aqueous equilibrium [Co(H2O)6]²⁺ + C10H12N2O8⁴⁻ ⇌ [Co(C10H12N2O8)(H2O)]²⁻ + 5 H2O, ligand, in any protonation state: ethylenediaminetetraacetate by PBE0-D3(BJ)/SMD//B3LYP-D4 with 12 explicit outer waters (remark: the same calculation in ωB97M-V/SMD missed its lab check; the method's mean absolute error on like measurements is 2.2 log units) → log10 of the binding constant at 25 °C 35.2
C3H4N2 binding to [Pt(H2O)4]²⁺ in water (giving [Pt(C3H4N2)(H2O)3]²⁺ + H2O), ligand, in any protonation state: imidazole by ωB97M-V/C-PCM//B3LYP-D4 with no outer waters (remark: the same calculation in ωB97M-V/SMD missed its lab check) → log10 of the binding constant at 25 °C 19.1